Simulation summary

- pristine tungsten (110) substrate, surface W atom (bonded to 10 W, and to Cl of the adsorbate; 0.1 Å above the adsorbate-free surface's top heavy atom) beside intact adsorbed HCl, coverage 0.88 × 10¹⁴ cm⁻²: PBEsol ΔSCF on r2SCAN+rVV10 geometries (remark: its lab check passed, but had no case like this; at best metastable, as a reacted form is lower) W 4f7/2 core-electron binding energy (CEBE) from EF on a scale anchored to one measured line 31.29 eV, XPS chemical shift of W 4f7/2 from the substrate component -0.10 eV